MACE-MPA-0 (machine-learned potential) predicts that CsTiTeSe (Pmm2, orthorhombic) has a volume of 41 Å³/atom.